Compound; Space group; System; Theory; Result
CaCu2Al; -; (11-20) slab, thickness of about 10 Å, with substitution of the outermost Al by Si; vdW-DF-cx; density of electronic states g(E) within roughly 0.2 eV on either side of the Fermi level 0.461 states/eV per atom
(11-20) beta-SrCN2 surface; R-3m, no. 166; 5.9-Å-thick slab; N12-SX; valence band maximum below the vacuum level 4.20 eV
SnGeO4; C2/m; (001) surface, 14.8 Å film; HSE06 hybrid DFT; E_vac − E_CBM 5.35 eV
NpSeO5; -; scandium incorporated on the neptunium sublattice (Sc_Np) in a sheet, on 1 of 4 sublattice sites; PBEsol+U+SOC; "net μ_spin per cell 0.000 μ_B; maximum local spin moment 0.001 μ_B"